monoclinic Ga2Ir2Ba2B (space group C2/m, no. 12) / r2SCAN / states at the Fermi level 0.53 per eV per atom
orthorhombic Al2Nb3Ti3 (space group Pmmm, no. 47) / r2SCAN / magnetisation 0.010 T / spin polarisation at Fermi level -7 %